Calculated properties

Within transition-state theory on RPBE with r2SCAN+rVV10's prefactor, a single Co adatom on Ta(110) with Si in a quarter of its top layer (remark: not checked against measurements; the adatom is metastable, as it's lower once it enters or rearranges the surface; probably depends on the cell's size; the added element's arrangement is assumed) is found to have a Γ_hop per path in the easiest direction at 25 °C of 1.1e-06 s⁻¹, a Γ_hop per path in the easiest direction at 100 °C of 0.0068 s⁻¹, a Γ_hop per path in the easiest direction at 250 °C of 140 s⁻¹ and a Γ_hop per path in the easiest direction at 400 °C of 34000 s⁻¹.
gaseous Sb(OEt)2 (name: diethoxoantimony) was studied in G0W0@ωB97X-D3(BJ)//ωB97X-D3(BJ) (remark: not checked against measurements), where its binding energy of occupied level 13, counted from the highest, with levels of like energy grouped equals 15.0 eV, its binding energy of occupied level 14, counted from the highest, with levels of like energy grouped equals 15.7 eV, its binding energy of occupied level 15, counted from the highest, with levels of like energy grouped equals 15.8 eV, its binding energy of occupied level 16, counted from the highest, with levels of like energy grouped equals 16.1 eV, its binding energy of occupied level 17, counted from the highest, with levels of like energy grouped equals 17.6 eV and its binding energy of occupied level 18, counted from the highest, with levels of like energy grouped equals 17.9 eV.